{"compound": "AlIn2Na3Te6", "space_group": "I-42d, No. 122", "system": "(316) face", "method": "r²SCAN+rVV10", "surface energy [J/m2]": 0.4}
{"compound": "Sn2Nb2O7", "space_group": "C2/c", "system": "(31-1) surface", "method": "r²SCAN+rVV10", "surface energy [J/m2]": 0.8}
{"compound": "BaBe2As2", "space_group": "I4/mmm", "system": "(103) surface", "method": "r²SCAN+rVV10", "surface energy [J/m2]": 0.6}
{"compound": "Ta2MnCu3K6Se4S8", "space_group": "Fddd, No. 70", "system": "(012) face", "method": "r²SCAN", "surface energy [J/m2]": 0.2}
{"compound": "Al2InScO6", "space_group": "P-3m1, No. 164", "system": "(01-13) face", "method": "r²SCAN", "surface energy [J/m2]": 1.4}
{"compound": "GaBe3Ti2", "space_group": "P6_3/mmc, No. 194", "system": "(11-20) face", "method": "r²SCAN", "surface energy [J/m2]": 2.4}
{"compound": "In4Ni14MgSbN4", "space_group": "P2_1/m, No. 11", "system": "(100) face, spin-restricted", "method": "r²SCAN", "surface energy [J/m2]": 1.0}
{"compound": "WVNaRb4O4F8", "space_group": "Cm, No. 8", "system": "(010) face", "method": "r²SCAN+rVV10", "surface energy [J/m2]": 0.5}